{"formula": "CuGaO2", "sg": "I-42d, #122", "xc": "PBEsol", "formation energy from the elements [eV per atom]": -1.20}